DFT results

GGA-PBEsol run on tetragonal ZrVAg [No. 129], under 2.5 GPa finished: volume per atom = 16.9 Å³/atom